First-principles data

With DFT-HSE06, we obtain for the Hf_Al defect in wurtzite aluminum nitride (charge 0, spin 1/2, about Cs symmetry, nucleus: Al with 4 N at 1.87 to 1.89 Å, 3.26 Å from the atom with the most spin) (remark: the isotropic part lacks core polarization) a ²⁷Al isotropic hyperfine coupling constant of 35.1 MHz and a ²⁷Al anisotropic hyperfine constant b (A∥ = a + 2b) of 1.68 MHz.
Calculations on Zr_Al-Y_Al in α-aluminum oxide (space group R3̄c, No. 167) (charge -1, spin 1, about C1 symmetry, nucleus: Al with 6 O at 1.84 to 2.02 Å, 3.55 Å from the atom with the most spin) with DFT-HSE06 (remark: the isotropic part lacks core polarization) yield a ²⁷Al isotropic hyperfine coupling constant of 10.2 MHz and a ²⁷Al anisotropic hyperfine constant b (A∥ = a + 2b) of 0.63 MHz.